Simulation summary

| formula | system | functional | remark | result |
|---|---|---|---|---|
| pristine Mo(110) | reaction MoO2Cl2 → MoOCl2* + O* at a full inhibitor layer of (dimethylamino)dimethyl(octyl)silane (bound by SiMe2(nOct)(NMe2) → SiC12H28N* + ½ H2; 2.6 per nm²), less one molecule per cell,, 1.54 nm² surface unit cell, gas-phase pressure of 10 Pa | transition-state theory on r2SCAN+rVV10 | not checked against measurements; from a constrained structure, not a true saddle; the adsorbed precursor is ionized, so this holds only at about one per cell; the rate leaves out the wait in a deeper state, so may be far too fast; the top may be a constrained point on the way into the layer; with estimated vibrations | log10 of the prefactor of the reaction from the adsorbed state in s⁻¹ (400 °C) 12.2 |
| pristine Cu(111) | reaction Ru(PhEt)(Et-chd) → Ru(PhEt)* + Et-chd* (Ru(PhEt)(Et-chd) = (1-ethyl-1,4-cyclohexadiene)(ethylbenzene)ruthenium) at a full inhibitor layer of acetic acid (bound by AcOH → C2H3O2* + ½ H2; 6.7 per nm²), 1.48 nm² surface unit cell, gas-phase pressure of 10 Pa | transition-state theory on r2SCAN+rVV10 | not checked against measurements; a surface atom is drawn up, over an unknown barrier; from a constrained structure, not a true saddle; with estimated vibrations | log10 of the prefactor of the reaction from the adsorbed state in s⁻¹ (250 °C) 15.9; log10 of the rate constant of the reaction from the adsorbed state in s⁻¹ (250 °C) -13.5 |
| amorphous HfO2 with 6.7 OH per nm² | reaction [C4H9S]* + ZnEt2 → Et* + [C4H9S]ZnEt (ZnEt2 = diethylzinc) at a full inhibitor layer of butanethiol (bound by BuSH + OH* → C4H9S* + H2O; 3.3 per nm²), less one molecule per cell,, 1.19 nm² cell, gas at 10 Pa | transition-state theory on r2SCAN+rVV10 | not checked against measurements; one patch of a glass that a learned potential made; with estimated vibrations | log10 of the prefactor of the reaction from the adsorbed state in s⁻¹ (250 °C) 12.1; log10 of the rate constant of the reaction from the adsorbed state in s⁻¹ (250 °C) 3.7 |
| bare cubic-phase TaN(100) with a distortion | reaction Ru(EtCp)(dmpd) → C14H19Ru* + H* (by C-H scission, with the H going to the surface's N; Ru(EtCp)(dmpd) = (2,4-dimethylpentadienyl)(ethylcyclopentadienyl)ruthenium), 1.54 nm² surface unit cell, gas-phase pressure of 10 Pa | transition-state theory on r2SCAN+rVV10 | this method missed its lab check on sticking probabilities; a higher saddle may lie on the way; a structure isn't fully relaxed; crowded by its periodic images; its electronic state is in doubt; the adsorbed molecule has a nearly broken bond; the ideal slab's distortion is peculiar to this cell; with estimated vibrations | log10 of the prefactor of the reaction from the adsorbed state in s⁻¹ (250 °C) 12.8; log10 of the rate constant of the reaction from the adsorbed state in s⁻¹ (250 °C) -2.2 |
| pristine W(110) | reaction Hf(MeCp)2Me(OMe) → Hf(MeCp)2(OMe)* + Me* (Hf(MeCp)2Me(OMe) = methoxo(methyl)bis(methylcyclopentadienyl)hafnium) at a full inhibitor layer of butanethiol (bound by BuSH → C4H9S* + ½ H2; 6.1 per nm²), less one molecule per cell,, 1.48 nm² surface unit cell, gas-phase pressure of 10 Pa | transition-state theory on r2SCAN+rVV10 | not checked against measurements; from a constrained structure, not a true saddle; the reference layer relaxed to a lower form; with estimated vibrations | log10 of the prefactor of the reaction from the adsorbed state in s⁻¹ (250 °C) 9.7; log10 of the rate constant of the reaction from the adsorbed state in s⁻¹ (250 °C) -46.0 |
| a-MoO₃ surface (4.1 OH nm⁻²) representing the native oxide of molybdenum | reaction O-[C3H9Si]* + MoCl5 → O-MoCl4* + [C3H9Si]Cl at a full inhibitor layer of (dimethylamino)trimethylsilane (bound by SiMe3(NMe2) + H* → SiC3H9* + C2H7N; 2.7 per nm²), less one molecule per cell,, 1.46 nm² surface unit cell, gas-phase pressure of 10 Pa | transition-state theory on r2SCAN+rVV10 | not checked against measurements; may be too low, as electrons probably enter the slab's coarsely sampled conduction band; one patch of a glass that a learned potential made; with estimated vibrations | log10 of the prefactor of the reaction from the adsorbed state in s⁻¹ (400 °C) 13.2; log10 of the rate constant of the reaction from the adsorbed state in s⁻¹ (400 °C) -8.9 |
| Ru(0001), with a quarter layer of O in hcp hollows (2×2) | reaction MoO2Cl2 → MoO2Cl* + Cl* at a full inhibitor layer of butanethiol (bound by BuSH → C4H9S* + ½ H2; 5.7 per nm²), 1.76 nm² cell, gas at 10 Pa | transition-state theory on r2SCAN+rVV10 | not checked against measurements; from a constrained structure, not a true saddle; the inhibitors move aside, over an unknown barrier; the top may be a constrained point on the way into the layer; with estimated vibrations | log10 of the prefactor of the reaction from the adsorbed state in s⁻¹ (400 °C) 12.8; log10 of the rate constant of the reaction from the adsorbed state in s⁻¹ (400 °C) 0.6 |
| bare TiN(100) slab | reaction [C6H6N]* + CCTBA → [C6H6N]Co2(CO)5(C6H10)* + CO (CCTBA = dicobalt hexacarbonyl tert-butylacetylene) at a full inhibitor layer of aniline (bound by aniline → C6H6N* + ½ H2; 4.5 per nm²), 1.78 nm² surface unit cell, gas-phase pressure of 10 Pa | transition-state theory on r2SCAN+rVV10 | not checked against measurements; from a constrained structure, not a true saddle; with estimated vibrations | log10 of the prefactor of the reaction from the adsorbed state in s⁻¹ (250 °C) 12.9; log10 of the rate constant of the reaction from the adsorbed state in s⁻¹ (250 °C) -43.1 |
| amorphous Si₃N₄ with surface densities of 4.3 NH₂ and 4.3 NH per nm² | reaction N-[C6H12BO2]* + Ru(EtCp)2 → N-Ru(EtCp)* + [C6H12BO2]EtCp (Ru(EtCp)2 = bis(ethylcyclopentadienyl)ruthenium) at a full inhibitor layer of pinacolborane (bound by HBpin + H* → BC6H12O2* + H2; 1.7 per nm²), less one molecule per cell,, 1.16 nm² surface unit cell, gas-phase pressure of 10 Pa | transition-state theory on r2SCAN+rVV10 | not checked against measurements; from a constrained structure, not a true saddle; its edge-sharing tetrahedra may be unusually reactive; one patch of a glass that a learned potential made; the slab has a lower form; with estimated vibrations | log10 of the prefactor of the reaction from the adsorbed state in s⁻¹ (250 °C) 12.9; log10 of the rate constant of the reaction from the adsorbed state in s⁻¹ (250 °C) -45.9 |
| amorphous SiO₂ surface with an OH density of 4.1 nm⁻² | reaction O-[C4H12NSi]* + Mo(NMe2)4 → O-Mo(NMe2)3* + [C4H12NSi]NMe2 (Mo(NMe2)4 = tetrakis(dimethylamido)molybdenum) at a full inhibitor layer of bis(dimethylamino)dimethylsilane (bound by SiMe2(NMe2)2 + H* → SiC4H12N* + C2H7N; 2.1 per nm²), less one molecule per cell,, 1.45 nm² surface unit cell, gas-phase pressure of 10 Pa | transition-state theory on r2SCAN+rVV10 | not checked against measurements; an unconfirmed saddle; one patch of a glass that a learned potential made; the reference layer relaxed to a lower form; the slab has a lower form; with estimated vibrations | log10 of the prefactor of the reaction from the adsorbed state in s⁻¹ (250 °C) 11.1; log10 of the rate constant of the reaction from the adsorbed state in s⁻¹ (250 °C) -8.3 |